crystal & space group & functional & remark & formation energy referenced to the R32 phases of YGaAl$_2$O$_6$ and InGaAl$_2$O$_6$ [meV atom⁻¹] \\
\hline
rhombohedral YInGa$_2$Al$_4$O$_{12}$ & #146 & LDA & doubtful: it includes the strain energy of another functional's geometry & -2.173 \\